Simulation summary

Q: What does ωB97X-D3(BJ) give for the gas-phase silylation Ti(N(CH3)2)2Cl2 + SiH4 → Ti(N(CH3)2)2(SiH3)Cl + HCl?
A: The Ti-Si bond length in the first product (bond formed by the reaction) is 2.53 Å, the Mayer bond order of the new Ti-Si bond in the first product is 0.92, the partial atomic charge (Hirshfeld) on Ti in product 1 is 0.38 e, the distance between the newly bonded H and Cl atoms in the second product is 1.28 Å and the H–Cl Mayer bond order in the second product (new bond) is 0.99.